Simulation summary

1. O at the Σ9 (221)[1-10] symmetric tilt boundary in face-centred cubic Ir, occupying Ir lattice sites, 4.51 solutes per nm²: PBEsol + Landauer transport (remark: the same calculation in r2SCAN missed its lab check on pure metals' clean boundaries; may not be converged) specific resistance added to the clean boundary's 0.315 fΩ m², specific resistance 0.925 fΩ m², mean electron reflection probability 64.7 %, Landauer conductance per area 0.6988 ×10¹⁵ S/m²
2. Cu at the (114)[1-10] Σ9 STGB of bcc W, occupying W lattice sites, 4.69 solutes per nm²: r2SCAN + Landauer transport (remark: this method missed its lab check on pure metals' clean boundaries; the functionals differ widely on the added resistance; may not be converged) specific resistance added to the clean boundary's 0.41 fΩ m², specific resistance 1.73 fΩ m², mean electron reflection probability 60.1 %, Landauer conductance per area 0.3468 ×10¹⁵ S/m²
3. Sc-doped Σ5 (001) twist grain boundary of bcc Mo, occupying Mo lattice sites, 2.01 solutes per nm²: PBEsol + Landauer transport (remark: the same calculation in r2SCAN missed its lab check on pure metals' clean boundaries; may not be converged) specific resistance added to the clean boundary's 0.13 fΩ m², specific resistance 1.20 fΩ m², mean electron reflection probability 60.4 %, Landauer conductance per area 0.5046 ×10¹⁵ S/m²
4. Ni-decorated Σ3(111)/[1-10] coherent twin GB in fcc-Al, occupying Al lattice sites, 2.89 solutes per nm²: LAK + Landauer transport (remark: the same calculation in r2SCAN missed its lab check on pure metals' clean boundaries; the solute hardly binds there; the solute's site lies off the boundary plane; may not be converged) specific resistance added to the clean boundary's 0.082 fΩ m², specific resistance 0.217 fΩ m², mean electron reflection probability 22.9 %, Landauer conductance per area 1.057 ×10¹⁵ S/m²
5. Ru at the fcc Cu Σ13(510)[001] STGB, occupying Cu lattice sites, 3.07 solutes per nm²: r2SCAN + Landauer transport (remark: this method missed its lab check on pure metals' clean boundaries; what a magnetic solute adds depends strongly on the functional; the functionals differ on the solute's moment; may not be converged) specific resistance added to the clean boundary's 0.227 fΩ m², specific resistance 0.339 fΩ m², mean electron reflection probability 27.7 %, Landauer conductance per area 0.8162 ×10¹⁵ S/m²
6. substitutional Mg on Si sites at the (113) twin boundary in C54 TiSi2, 1.4 solute atoms per nm², axes named a < b < c: r2SCAN + Landauer transport (remark: this method missed its lab check on pure metals' clean boundaries; may not be converged) specific resistance added to the clean boundary's 0.15 fΩ m², specific resistance 1.82 fΩ m², mean electron reflection probability 52.2 %, Landauer conductance per area 0.2869 ×10¹⁵ S/m²
7. Si at the (21-31) twin boundary in hcp Ru, substituting for Ru, 1.07 solute atoms per nm²: r2SCAN + Landauer transport (remark: this method missed its lab check on pure metals' clean boundaries; may not be converged) specific resistance added to the clean boundary's 0.077 fΩ m², specific resistance 0.844 fΩ m², mean electron reflection probability 56.2 %, Landauer conductance per area 0.6653 ×10¹⁵ S/m²
8. P substituting for Cu at the Σ5 (310)[001] symmetric tilt grain boundary in θ-CuAl2, areal solute density 2.2 atoms/nm²: LAK + Landauer transport (remark: the same calculation in r2SCAN missed its lab check on pure metals' clean boundaries; may include another fault beside the boundary; may not be converged) specific resistance added to the clean boundary's 0.23 fΩ m², specific resistance 0.754 fΩ m², mean electron reflection probability 40.6 %, Landauer conductance per area 0.5386 ×10¹⁵ S/m²